DFT results

Crystal & System & Method & Remark & Co 2p3/2 binding energy (referenced to the Fermi level, calibrated to one measured line) [eV] \\
\hline
bare Co(0001) slab & surface Co atom (bonded to 9 Co, and to C of the adsorbate; 0.2 Å above the adsorbate-free surface's top heavy atom; one of 2 alike) beside reacted W(CO)6 (split into C5O5W (on Co) and CO (on Co)), 1.19 nm⁻² coverage & r²SCAN ΔSCF on r²SCAN+rVV10 geometries & its lab check passed, but had no case like this; its calibration, in a metal, may not carry over; other products may be lower; about the mean of a spin-split line & 778.21 \\
Si-terminated bare CoSi$_2$(111) surface (outermost trilayer Si-Co-Si) & surface Co atom (bonded to 7 Si, and to C of the adsorbate; 1.2 Å below the adsorbate-free surface's top heavy atom) beside intact adsorbed W(CO)6, 0.91 nm⁻² coverage & RPBE ΔSCF on r²SCAN+rVV10 geometries & its lab check passed, but had no case like this; partly dissociated, with a bond stretched by over 18%; its calibration, in a metal, may not carry over; at best metastable, as a reacted form is lower & 778.63 \\